1. the reaction CH2CCHC* → CH2C* + CHC* on Ir(111) precovered with 3.9 N per nm², 1.03 nm² cell: r2SCAN+rVV10//rev-vdW-DF2 (remark: not checked against measurements) reaction energy at infinite separation of the adsorbed species 0.36 eV